Simulation summary

Within DFT (r2SCAN), C15 ZrMo2 (remark: metallic, and in good metals electrons carry most of the heat) is found to have an electronic thermal conductivity by Wiedemann Franz at 300 K of 56 W/(m K), a bulk over shear modulus of 3.24, a longitudinal sound speed of 5.68 km/s, a transverse sound speed of 2.66 km/s, a mean sound speed of 2.99 km/s, a Debye temperature of 338 K and a minimum lattice thermal conductivity of 0.88 W/(m K). In the lab, ZrMo2 (Fd-3m) shows a longitudinal speed of sound of 5733 m/s (C15 Laves, polycrystal, 0.7% porosity, sample contains 5% Mo, pulse-echo ultrasound) and a transverse speed of sound of 2762 m/s, or 2.762 km/s (C15 Laves, polycrystal, sample with 5% Mo, 0.7% porosity, ultrasonic pulse-echo).
rhombohedral Ba4HfO6 [R-3c, #167] was studied in DFT (r2SCAN), where its shear modulus equals 39.5 GPa, its Young's modulus equals 103 GPa, its Poisson ratio equals 0.30, its density equals 6.80 g/cm³, its hydrostatic bulk modulus equals 83.1 GPa and its universal anisotropy index equals 0.37.
Within r2SCAN+rVV10, triclinic CuBrCl3 [P-1, #2] is found to have an absorption of a small sphere in water (400 to 700 nm) of 13 μm²/μm³ and an absorption of a small sphere in water (700 to 1350 nm) of 9.0 μm²/μm³.
orthorhombic Ca2MgBiSb [Cmc21, #36] was studied in r2SCAN+rVV10, where its elastic constant (C11) equals 92.2 GPa, its elastic constant (C12) equals 31.5 GPa, its elastic constant (C13) equals 24.9 GPa, its elastic constant (C22) equals 70.4 GPa, its elastic constant (C23) equals 19.2 GPa and its elastic constant (C33) equals 41.0 GPa.
tetragonal Mg2SiS4 [I-42m, #121] was studied in r2SCAN shifted to the HSE06 gap, where its refractive index at 589 nm (across c) equals 2.08 and its refractive index at 589 nm (along c) equals 2.05.
triclinic CsPaH2Cl8 [P-1, #2] was studied in hybrid DFT (HSE06), where its calculated band gap equals 4.2 eV.
orthorhombic NiCr2Te2 [Ibam, #72] was studied in hybrid DFT (HSE06), where its calculated band gap equals 0.2 eV.
Within DFT (r2SCAN), orthorhombic PdCu5 [Amm2, #38] is found to have an interband ε2 (3 eV) of 8.6 and an interband ε2 (5 eV) of 5.7.
Within DFT (r2SCAN), hexagonal Ag6AuBi [P-6m2, #187] is found to have a mean interband ε2 from 800 to 2500 nm of 60.
Within r2SCAN+rVV10, monoclinic TiNbSe4 [C2/m, #12] is found to have an elastic constant (C44) of 40.3 GPa, an elastic constant (C55) of 27.6 GPa, an elastic constant (C66) of 26.6 GPa, an elastic constant (C15) of -4.3 GPa, an elastic constant (C25) of -9.2 GPa and an elastic constant (C35) of -28.3 GPa.
Within r2SCAN+rVV10, CsCuPaTe4 [P21/m] is found to have a nearest neighbours (Cu–Te) of 2.52 Å, a nearest neighbours (Pa–Te) of 2.96 Å and a nearest neighbours (Cs–Te) of 3.67 Å.
orthoferrite TbFeO3 was studied in r2SCAN+U, where its hole mass (along a) equals 2.4 m_e, its hole mass (along b) equals 2.5 m_e and its hole mass (along c) equals 2.6 m_e.
tetragonal Pt9Zn2In [P4/mmm, #123] was studied in DFT (r2SCAN), where its resistivity times mean free path along worst axis equals 11.6 ×10⁻¹⁶ Ω m².
Within r2SCAN+rVV10, RaEuAgS3 [C2/m] is found to have a site moments (Ag) of -0.10 μB and a site moments (Eu) of 6.41 μB.
rhombohedral CsBiSe2 [R3m, #160] was studied in r2SCAN+rVV10 shifted to the HSE06 gap, where its calculated onset above band gap equals 0.62 eV, its onset of direct absorption at 10 per μm equals 2.51 eV, its direct absorption at 589 nm equals 0.42 per μm and its efficiency of an ideal solar cell 0.5 μm thick by direct absorption equals 13.7 %.
Cu3AuSn [P213] was studied in DFT (r2SCAN), where its field gradient Vzz (Cu) equals -1.30 ×10²¹ V/m², its field gradient's asymmetry (Cu) equals 0.64, its quadrupole coupling size (Cu) equals 6.89 MHz, its highest NQR line (Cu) equals 3.67 MHz, its field gradient Vzz (Sn) equals 8.04 ×10²¹ V/m² and its field gradient's asymmetry (Sn) equals 0.00.
tetragonal CaLaPd5Si2 [P4/mmm, #123] was studied in DFT (r2SCAN), where its quadrupole coupling size (La) equals 5.01 MHz, its highest NQR line (La) equals 1.07 MHz, its field gradient Vzz (Si) equals 1.14 ×10²¹ V/m² and its field gradient's asymmetry (Si) equals 0.00.
Within r2SCAN+rVV10, triclinic CuC10N2H6I4Cl2 [P-1, #2] is found to have an elastic constant (C45) of -2.9 GPa, an elastic constant (C46) of -3.6 GPa and an elastic constant (C56) of 2.9 GPa.
Within r2SCAN+rVV10 shifted to the HSE06 gap, monoclinic C4H7I2NS2 [Cc, #9] is found to have a refractive index at long wavelengths of 2.10, an electronic permittivity of 4.42, a refractive index at 589 nm of 2.25, a birefringence at long wavelengths of 0.410, a birefringence at 589 nm of 0.565 and a Abbe number of 8.9.
Within DFT (r2SCAN), rhombohedral LaPt2Cu [R-3m, #166] is found to have a shear modulus of 54.9 GPa, a Young's modulus of 147 GPa, a Poisson ratio of 0.34, a density of 13.4 g/cm³, a hydrostatic bulk modulus of 150 GPa and a universal anisotropy index of 0.37.
cubic NaCaFeH6 [F-43m, #216] was studied in hybrid DFT (HSE06), where its calculated band gap equals 3.3 eV.
Within DFT (r2SCAN), Sr2ZrNbO6 [Fm-3m] is found to have a unscreened plasma energy of free electrons of 3.52 eV, a lowest plasmon of 1.69 eV, a width of clear window above plasmon of 3.17 eV, a sunlight absorbed by an opaque piece of 57 %, a daylight through a 10 nm film of 95 % and a mean interband ε2 from 800 to 2500 nm of 0.09.
trigonal ordered Hf0.5Ti0.5As [P-3m1, #164] was studied in DFT (r2SCAN), where its volume equals 19 Å³/atom.
Within DFT (r2SCAN), tetragonal NbRh8 [I4/mmm, #139] is found to have a shear modulus of 150 GPa, a Young's modulus of 380 GPa, a Poisson ratio of 0.27, a density of 12 g/cm³, a hydrostatic bulk modulus of 272 GPa and a universal anisotropy index of 0.39.